DFT results

[r²SCAN+rVV10] C₁₈H₁₄N₂O₅ in Cmc2₁: me* (DOS) = 3.9 mₑ, 300 K effective density of conduction-band states NC = 2e+20 per cm³, energy separation between the two lowest conduction bands = 0.14 eV, effective hole mass = 46 mₑ, hole DOS mass mdh = 16 mₑ, effective density of states in the valence band at 300 K = 1.5e+21 per cm³
[r2SCAN] Zr₂Au₂In in P4/mbm: ε2^inter(0.5 eV) = 39, ε2^inter(0.75 eV) = 36, ε2^inter(1 eV) = 42, ε2^inter(1.25 eV) = 32, ε2^inter(1.5 eV) = 24, ε2^inter(2 eV) = 22
[HSE06] Zr₃I₂Br₄ in P3m1: calculated min. direct gap = 1.61 eV, calculated electronic band gap Eg with SOC included = 0.72 eV, calculated minimum direct band gap with spin-orbit coupling = 1.53 eV
[r2SCAN] ScIrZn in P6̄2m: Drude plasma energy ħΩ_p = 3.11 eV, r.m.s. Fermi speed = 3.18 ×10⁵ m/s, ρλ = 17.9 ×10⁻¹⁶ Ω m², minimum plasma frequency = 2.91 eV, ωp,max = 3.47 eV, product of bulk resistivity and mean free path (ρ0λ) along the optimal axis = 15.1 ×10⁻¹⁶ Ω m²